Simulation summary

When ScFe6Ge4 (space group R-3m) is calculated with r2SCAN meta-GGA (remark: without LO-TO splitting), the highest optical phonon frequency at Γ is 327 1/cm.

We ran r2SCAN meta-GGA on BaB2S4 (space group Cc, monoclinic) (at 300 K) and found that its phonon thermal conductivity along the a axis is 1.4 W/m·K, its lattice contribution to the b-axis thermal conductivity is 0.81 W/m·K and its lattice thermal conductivity along the c axis is 2.6 W/m·K.

We ran r²SCAN + spin-orbit coupling on HoAuSn (space group F-43m) (remark: The undoped crystal's own electrons and holes change the coefficient by 10 μV/K or more up to 10²⁰ per cm³ at 300 K, up to 10²⁰ at 600 K and up to 10²⁰ at 900 K, and the second set's often at heavier doping and lower temperature too. Those values, of which some even have their sign reversed, hang on the overlap, and on giving electrons and holes the same relaxation time. r2SCAN can close a real gap. In the DFT code and without spin-orbit coupling, HSE06 gives these bands a gap of 0.21 eV) and found that its 300 K thermoelectric power (TEP) without doping is -39 μV/K, its 600 K thermoelectric power (TEP) without doping is -41 μV/K and its 900 K thermoelectric power (TEP) without doping is -44 μV/K.

We ran r2SCAN meta-GGA on K2NiF4-type Ca2SiO4 (space group I4/mmm) (at 600 K) and found that its 50% thermal conductivity accumulation frequency at 100 nm grain size is 164 1/cm and its 90% thermal conductivity accumulation frequency at 100 nm grain size is 529 1/cm.

We ran r2SCAN meta-GGA on Sr2Ga2O5 (space group Pbca, orthorhombic) (at 300 K) and found that its 50% thermal conductivity accumulation frequency at 100 nm grain size is 48 1/cm and its 90% thermal conductivity accumulation frequency at 100 nm grain size is 169 1/cm.

We ran r²SCAN and r²SCAN+rVV10 on Ga2Te5 (space group Cmc21) and found that its refractive index for light polarized along the a axis is 4.205, its index of refraction for b-polarized light is 3.157 and its index of refraction for c-polarized light is 3.366.

When Hf3C2N (space group P-3m1, trigonal) is calculated with r2SCAN meta-GGA, the maximum phonon energy is 87 meV.

When TbWB4 (space group Pbam) (at 600 K) is calculated with r2SCAN meta-GGA, the third-order force as a percentage of the second-order force for classical thermal displacements is 16, the % of heat-carrying phonon scattering from 4ph processes is 4 and the off-diagonal contribution to lattice thermal conductivity in percent is 3.

When RbVF4·2H2O (space group C2/c, monoclinic) is calculated with r²SCAN+U, the one-dimensional rms displacement of Rb atoms at 298 K is 0.172 Å, the one-dimensional rms displacement of V atoms at 298 K is 0.118 Å, the one-dimensional rms displacement of O atoms at 298 K is 0.149 Å, the one-dimensional rms displacement of H atoms at 298 K is 0.180 Å and the one-dimensional rms displacement of F atoms at 298 K is 0.157 Å.

We ran r2SCAN meta-GGA on SrTaAsO6 (space group P312) and found that its square of the largest thickness-shear coupling factor k is 1.0 %, its highest transverse thin-film piezoelectric coefficient e31,f is 0.41 C m⁻² and its highest piezoelectric harvester figure of merit is 1.3 GPa.

When Ag2PbO2 (space group C2/c, monoclinic) is calculated with r2SCAN meta-GGA, the vibrational free energy at 50 K is 38 meV/atom, the vibrational free energy at 100 K is 32 meV/atom, the vibrational free energy at 200 K is 10 meV/atom, the vibrational free energy at 298 K is -22 meV/atom, the vibrational free energy at 600 K is -161 meV/atom and the vibrational free energy at 1000 K is -404 meV/atom.

When MoRu7 (space group P-6m2, hexagonal) is calculated with r2SCAN meta-GGA, the αa (300 K) is 5.0 ppm/K, the αb (300 K) is 5.0 ppm/K and the axial thermal expansivity αc at 300 K is 8.7 ppm/K.